Simulation summary

crystal & symmetry & case & functional & remark & result \\
\hline
BaPb5ZrO8 & Immm, orthorhombic & - & MACE-MPA-0 (machine-learned potential) & - & Hill shear modulus 35.48 GPa; Young's modulus E in the Hill approximation 93.07 GPa; νH 0.311; polycrystalline longitudinal sound velocity 4.025 km s⁻¹; polycrystalline transverse sound velocity 2.106 km s⁻¹; elastic Debye temperature θD 261.6 K \\
BaLi4As2 & R-3m, rhombohedral & - & PET-OMat-S (machine-learned potential) & without LO-TO splitting & highest Γ-point phonon frequency 389 cm-1 \\
Mg2CrTaN4 & P2/m, monoclinic & uniaxially strained by +0.75% along [100] & r²SCAN & - & largest local magnetic moment (spin contribution) 2.734 μ_B; strain energy 0.691 meV per atom; σ (uniaxial, tension positive) 3.183 GPa \\
Co3NiAl4 & Im-3m, cubic & - & PBEsol+DMFT & - & largest lasting magnetic moment of any d shell in the paramagnetic regime 0.239 μ_B; maximum instantaneous local moment of a d shell 1.326 μ_B; quasiparticle mass enhancement factor m*/mb 1.478 \\
UCd2O5 & C2/c, monoclinic & (001) plane strained biaxially by +1% & HSE & - & calculated lowest direct bandgap 3.883 eV; reciprocal of the direction-averaged inverse hole effective mass 2.238 m_0 \\
Sr3Mg2Li2As4 & P-3m1, trigonal & - & BEEF-vdW & - & calculated VBM–CBM gap 1.27 eV \\
Pt2Ni3Al5 & P4/mmm & - & MACE-MPA-0 (machine-learned potential) & - & atomic volume 13.0 A^3/atom \\
Mn3P & I-4, tetragonal & +1.6% [001] uniaxial strain, lateral dimensions fixed & GGA-PBEsol & doubtful & net magnetic moment μ 0.19 Bohr magnetons per atom \\